Calculated properties

compound  symmetry  theory  remark  result
Cu2InSc2  P4/mbm  r2SCAN  has imaginary modes  largest imaginary phonon frequency -42 cm-1; largest phonon frequency in the Brillouin zone 246 cm-1
2H-barium nickelate  -  r2SCAN+U  has imaginary modes  largest imaginary phonon frequency -18 cm-1; largest phonon frequency in the Brillouin zone 668 cm-1; highest LO phonon frequency at Γ 668 cm-1
AuNa5P2  P63/mmc  r2SCAN  has imaginary modes  largest imaginary phonon frequency -29 cm-1; largest phonon frequency in the Brillouin zone 353 cm-1
purpurite (manganese(III) phosphate)  -  r2SCAN+U  has imaginary modes  largest imaginary phonon frequency -16 cm-1; largest phonon frequency in the Brillouin zone 1188 cm-1; highest LO phonon frequency at Γ 1182 cm-1
AlCa2O6Ru  C2/m  r2SCAN  has imaginary modes  largest imaginary phonon frequency -109 cm-1; largest phonon frequency in the Brillouin zone 816 cm-1
LiSrTa2O6(OH)  Ama2  r2SCAN  has imaginary modes  largest imaginary phonon frequency -51 cm-1; largest phonon frequency in the Brillouin zone 3684 cm-1; highest LO phonon frequency at Γ 3684 cm-1
Ba3O9Sb2Sn  P-3m1  r2SCAN  has imaginary modes  largest imaginary phonon frequency -510 cm-1
Ba6OS2Se3  C2/m  r2SCAN+rVV10  has imaginary modes  largest imaginary phonon frequency -88 cm-1; largest phonon frequency in the Brillouin zone 264 cm-1; highest LO phonon frequency at Γ 264 cm-1
Ga12La2Pd  P4/nbm  r2SCAN  has imaginary modes  largest imaginary phonon frequency -32 cm-1; largest phonon frequency in the Brillouin zone 248 cm-1
NbO33Ta12  C2  r2SCAN  has imaginary modes  largest imaginary phonon frequency -98 cm-1
SmN (samarium nitride)  Fm-3m  r2SCAN  has imaginary modes  largest imaginary phonon frequency -44 cm-1
Ruddlesden–Popper Cl2Cs2I2Sn  -  r2SCAN+rVV10  has imaginary modes  largest imaginary phonon frequency -44 cm-1; largest phonon frequency in the Brillouin zone 239 cm-1; highest LO phonon frequency at Γ 186 cm-1